DFT results

gas-phase dissociative ionization e⁻ + Al(nPr)Cl → Al(nPr) + Cl⁺ + 2 e⁻ by PBE0-D3(BJ)//ωB97X-D3(BJ) (remark: not checked against measurements) → thermochemical threshold energy at 0 K 16.79 eV
gas-phase dissociative ionization e⁻ + MeN=CH2 → CH2NCH2⁺ + H + 2 e⁻, parent molecule: N-methylmethanimine by CCSD(T)//ωB97X-D3(BJ) → thermochemical threshold energy at 0 K 10.58 eV
gas-phase dissociative ionization e⁻ + ZrCl3(NHMe) → ZrCl3 + NHMe⁺ (rearranged) + 2 e⁻ by ωB97M-V//ωB97X-D3(BJ) (remark: not checked against measurements) → thermochemical threshold energy at 0 K 9.95 eV
dissociative (e,2e) reaction of gas-phase COBr leading to neutral CO and the Br⁺ ion by ωB97M-V//ωB97X-D3(BJ) (remark: not checked against measurements) → thermochemical threshold energy at 0 K 11.56 eV
dissociative (e,2e) reaction of gas-phase CFBrI2 leading to neutral CFBrI and the I⁺ ion by PBE0-D3(BJ)//ωB97X-D3(BJ) → thermochemical threshold energy at 0 K 12.12 eV
gas-phase dissociative ionization e⁻ + 1,4-C6H4(NH2)2 → C6H7N2 (SMILES [NH]c1ccc(N)cc1) + H⁺ + 2 e⁻, parent molecule: 1,4-diaminobenzene by B2GP-PLYP-D3(BJ)//ωB97X-D3(BJ) (remark: this method's mean absolute error is over its lab check's limit; spin-contaminated) → thermochemical threshold energy at 0 K 17.32 eV
the gas-phase dissociative electron attachment e⁻ + MoMe(CO)3 → MoMe(CO)2⁻ + CO by CCSD(T)//ωB97X-D3(BJ) (remark: not checked against measurements; a ground state's spin is unsure) → thermochemical threshold energy at 0 K -0.13 eV
the gas-phase dissociative ionization e⁻ + RuCp(CO) → RuCp + CO⁺ + 2 e⁻ by CCSD(T)//ωB97X-D3(BJ) (remark: not checked against measurements; some of this molecule's thresholds have a large triples correction) → thermochemical threshold energy at 0 K 16.34 eV
gas-phase dissociative electron attachment e⁻ + GeMe3(OCH2CF3) → GeMe3⁻ + OCH2CF3 by r2SCAN-D4//ωB97X-D3(BJ) (remark: not checked against measurements) → thermochemical threshold energy at 0 K 2.80 eV
the gas-phase dissociative ionization e⁻ + NbEtF4 → NbEtF3 + F⁺ + 2 e⁻ by r2SCAN-D4//ωB97X-D3(BJ) (remark: not checked against measurements) → thermochemical threshold energy at 0 K 23.09 eV
gas-phase dissociative ionization e⁻ + SiH2MeCl → SiH2Me + Cl⁺ + 2 e⁻ by CCSD(T)//ωB97X-D3(BJ) (remark: not checked against measurements) → thermochemical threshold energy at 0 K 17.68 eV
gas-phase DI channel e⁻ + SnH2(C2H4) → 2e⁻ + SnH(C2H4)⁺ + H by CCSD(T)//ωB97X-D3(BJ) (remark: not checked against measurements) → thermochemical threshold energy at 0 K 9.21 eV
dissociative (e,2e) reaction of gas-phase MoClBr2 leading to neutral MoBr2 and the Cl⁺ ion by B2GP-PLYP-D3(BJ)//ωB97X-D3(BJ) (remark: not checked against measurements) → thermochemical threshold energy at 0 K 16.87 eV
gas-phase dissociative electron attachment e⁻ + Zr(OEt) → Zr⁻ + OEt by CCSD(T)//ωB97X-D3(BJ) (remark: not checked against measurements; an atom's spin-orbit lowering may be too small; a structure keeps a stray imaginary mode) → thermochemical threshold energy at 0 K 4.64 eV
gas-phase dissociative electron attachment e⁻ + AlMe3(NMe3) → AlMe2(NMe3) + CH3⁻ by B2GP-PLYP-D3(BJ)//ωB97X-D3(BJ) (remark: not checked against measurements) → thermochemical threshold energy at 0 K 3.68 eV
electron-impact ion-pair formation from gas-phase SiHBrI2 giving SiBrI2⁺ and H⁻ by CCSD(T)//ωB97X-D3(BJ) (remark: not checked against measurements) → thermochemical threshold energy at 0 K 10.20 eV
electron-impact ion-pair formation from gas-phase Mo(PH3) giving PH3⁺ + Mo⁻ by PBE0-D3(BJ)//ωB97X-D3(BJ) (remark: not checked against measurements; a species has a lower, rearranged form) → thermochemical threshold energy at 0 K 9.60 eV
gas-phase DI channel e⁻ + MgFCl → 2e⁻ + MgF⁺ + Cl by CCSD(T)//ωB97X-D3(BJ) (remark: not checked against measurements) → thermochemical threshold energy at 0 K 12.53 eV
electron-induced ion-pair dissociation of gaseous Ru(C4H6)(CO)3 into CO⁺ and Ru(C4H6)(CO)2⁻, ligand: butadiene by PBE0-D3(BJ)//ωB97X-D3(BJ) (remark: not checked against measurements) → thermochemical threshold energy at 0 K 14.49 eV
the gas-phase dissociative ionization e⁻ + SiHF2 → SiHF + F⁺ + 2 e⁻ by B2GP-PLYP-D3(BJ)//ωB97X-D3(BJ) (remark: not checked against measurements) → thermochemical threshold energy at 0 K 22.61 eV
dissociative electron attachment to gas-phase W(NH2)3 producing W(NH2)2⁻ and NH2 by r2SCAN-D4//ωB97X-D3(BJ) (remark: not checked against measurements) → thermochemical threshold energy at 0 K 3.57 eV
dissociative electron attachment to gas-phase WF(NH2) producing WF⁻ and NH2 by CCSD(T)//ωB97X-D3(BJ) (remark: not checked against measurements; a ground state's spin is unsure) → thermochemical threshold energy at 0 K 3.10 eV
gas-phase dissociative electron attachment e⁻ + SnMe3(NCO) → SnMe2(NCO) + CH3⁻ by r2SCAN-D4//ωB97X-D3(BJ) (remark: not checked against measurements) → thermochemical threshold energy at 0 K 2.78 eV
gas-phase dissociative ionization e⁻ + AlMe2(OH) → AlMe2 + OH⁺ + 2 e⁻ by r2SCAN-D4//ωB97X-D3(BJ) (remark: not checked against measurements) → thermochemical threshold energy at 0 K 18.41 eV
gas-phase dissociative electron attachment e⁻ + SiCl2(NEtMe) → SiCl2 + NEtMe⁻ by ωB97M-V//ωB97X-D3(BJ) (remark: not checked against measurements) → thermochemical threshold energy at 0 K 1.53 eV
electron-induced ion-pair dissociation of gaseous Mo(C2H4)(CO) into CO⁺ and Mo(C2H4)⁻ by PBE0-D3(BJ)//ωB97X-D3(BJ) (remark: not checked against measurements; a ground state's spin is unsure) → thermochemical threshold energy at 0 K 14.92 eV
gas-phase dissociative ionization e⁻ + GaMe2(OiPr) → GaMe2 + OiPr⁺ (rearranged) + 2 e⁻ by CCSD(T)//ωB97X-D3(BJ) (remark: not checked against measurements) → thermochemical threshold energy at 0 K 9.98 eV
the gas-phase dissociative electron attachment e⁻ + ZrCl2Br → ZrCl2⁻ + Br by PBE0-D3(BJ)//ωB97X-D3(BJ) (remark: not checked against measurements) → thermochemical threshold energy at 0 K 3.29 eV
the gas-phase ion-pair formation e⁻ + CH2(SiMe3)2 → CH2SiMe3⁻ + SiMe3⁺ + e⁻, parent molecule: bis(trimethylsilyl)methane by ωB97M-V//ωB97X-D3(BJ) (remark: not checked against measurements) → thermochemical threshold energy at 0 K 9.21 eV
reaction CF3OCF=CF2(g) + e⁻ → CF3OCFCF(g) + F⁺(g) + 2e⁻, parent molecule: perfluoro(methyl vinyl ether) by r2SCAN-D4//ωB97X-D3(BJ) → thermochemical threshold energy at 0 K 22.86 eV
gas-phase dissociative electron attachment e⁻ + SnMe(OH) → Sn(OH)⁻ + CH3 by ωB97M-V//ωB97X-D3(BJ) (remark: not checked against measurements) → thermochemical threshold energy at 0 K 1.67 eV
gas-phase formation of a rearranged SiH3O⁺ ion via e⁻ + SiCl2(OSiH3) → SiCl2 + SiH3O⁺ + 2e⁻ by PBE0-D3(BJ)//ωB97X-D3(BJ) (remark: not checked against measurements) → thermochemical threshold energy at 0 K 10.07 eV